Calculated properties

When CaEu$_{2}$Zn$_{2}$Ga in No. 107 is calculated with DFT-PBEsol, the formation energy referenced to the P4/mmm phases of Ca$_{3}$Zn$_{2}$Ga and Eu$_{3}$Zn$_{2}$Ga is -5.159 meV/atom, the Hill-averaged Poisson ratio is 0.239, the longitudinal sound velocity v$_{l}$ (polycrystalline) is 3.481 km/s, the polycrystalline transverse sound velocity is 2.039 km/s and the θ$_{D}$ from the mean sound velocity is 233.2 K.